First-principles data

Sn₃AsSe₂ [I4/mmm] by r2SCAN+rVV10 => interband ε2 (0.5 eV) 37, interband ε2 (0.75 eV) 33, interband ε2 (1 eV) 27, interband ε2 (1.25 eV) 30, interband ε2 (1.5 eV) 28, interband ε2 (2 eV) 45